Calculated properties

[r2SCAN] Al2InGaO6 (P-6m2) (remark: doubtful: it includes the strain energy of another functional's geometry): E_f = -2.21 eV/atom
[SCAN] PtCo2NiSi8 (R3m) (remark: doubtful: it includes the strain energy of another functional's geometry): E_f = -0.45 eV/atom
[LDA] Ti4NbN5 (R-3m): E_f = -2.04 eV/atom
[PET-OMat-S (machine-learned potential)] RhCu5Al2 (R-3m): E_f = -0.23 eV/atom
[PET-OMat-S (machine-learned potential)] Y2Sc3InP6 (Cm): E_f = -1.23 eV/atom
[revPBE] InNi2Sb (P-6m2) (remark: doubtful: it includes the strain energy of another functional's geometry): E_f = -0.19 eV/atom
[PET-OMat-S (machine-learned potential)] Zr3Co3Ge2Si (P-6): E_f = -0.70 eV/atom
[PET-OMAD-S (machine-learned potential)] Ti2SSe3 (P3m1) (remark: doubtful: it includes the strain energy of another functional's geometry): E_f = -1.20 eV/atom
[PBE+D3(BJ)] Ag2H2PCl (Amm2): E_f = 0.08 eV/atom
[PBE] MgPbS2 (P4/mmm): E_f = -0.81 eV/atom
[PET-MAD-S 1.6 (machine-learned potential)] NaPbSi (P6_3/mmc): E_f = 0.14 eV/atom
[PBEsol] Cd5HgSe2Te4 (P3m1): E_f = -0.37 eV/atom
[LDA] AuZnGa (F-43m): E_f = -0.23 eV/atom
[PBE+U] LaNiGe2O7 (Cmme): E_f = -2.27 eV/atom
[r2SCAN] CsBe2BO3F2 (R32): E_f = -3.07 eV/atom
[PBE+U] Co2NbOsO7 (Cc): E_f = -1.75 eV/atom
[PBEsol] Cd5Be2S7 (R3m): E_f = -0.64 eV/atom
[r2SCAN+D3(BJ)] W2Mo2S7Se (Pm): E_f = -0.98 eV/atom
[WC] indium monoselenide (I4/mcm): E_f = -0.46 eV/atom; vs expt.: InSe (phase not stated): formation enthalpy -28.2 kcal/mol (298 K, combustion calorimetry)
[MACE-MPA-0 (machine-learned potential)] WMo3Se3Te5 (P3m1) (remark: doubtful: it includes the strain energy of another functional's geometry): E_f = -0.36 eV/atom
[r2SCAN] Y2Sc3InSb6 (Cm) (remark: doubtful: it includes the strain energy of another functional's geometry): E_f = -0.96 eV/atom
[PBE] CsLiMoS4 (F-43m) (remark: doubtful: it includes the strain energy of another functional's geometry): E_f = -0.83 eV/atom
[PBE+U] K2FeC2O6 (Fdd2): E_f = -1.98 eV/atom
[PBEsol] FePtNi6 (Pmm2) (remark: doubtful: it includes the strain energy of another functional's geometry): E_f = -0.03 eV/atom